At the r2SCAN+U level, the (102) surface of Ni4Nb2O9 (Pbcn) shows a surface energy per unit area of 1.4 J/m².

According to r2SCAN+rVV10, a (116)-oriented surface of tetragonal InGe2Sb (I-42d) has a surface energy per unit area of 0.7 J/m².